DFT results

1. Rh (Fm-3m), cleavage through a sheet of Co on Rh sites in the (111) plane, 4.0 Co per nm² or 1 per 4 primitive cells of the plane, neutral cell, cut between atomic planes 2.19 Å apart: PBEsol on rescaled r2SCAN geometries (remark: not checked against measurements) change in the rigid work of separation per Co atom (from the pure crystal's) 0.04 eV, peak traction (in rigid separation, estimated at r2SCAN's peak opening) 37.2 GPa, relative change in the peak traction (from the pure crystal's, estimated at r2SCAN's peak opening) -1.6 %